Calculated properties

According to r2SCAN+rVV10, a surface Al atom (bonded to 8 Ni and 6 Al, and to N of the adsorbate; 2.0 Å below the adsorbate-free surface's top heavy atom) beside adsorbed atomic N on clean (110) surface of NiAl (adsorbate coverage of 1.08 per nm²) (remark: a bond of the surface opens) has a shortest Al–Ni bond length of 2.46 Å, a longest Al–Ni bond length of 2.63 Å, a length of the shortest aluminum–aluminum bond of 2.79 Å, a max. Al-Al bond distance of 2.93 Å and a substrate–adsorbate bond distance d(Al–N) of 2.29 Å.